First-principles data

Al3Cu2PdZr3 (space group P-62m, No. 189) | hybrid DFT (HSE06) | lowest optical phonon at the zone centre (negative if imaginary): 132.2 cm⁻¹
H2HfS (space group R3m, No. 160) | DFT (r2SCAN) | shear modulus (Hill average): 87.09 GPa | Young's modulus (Hill average): 213.9 GPa | elastic constant C11: 274.4 GPa | elastic constant C12: 82.88 GPa | elastic constant C13: 47.08 GPa | elastic constant C33: 279.3 GPa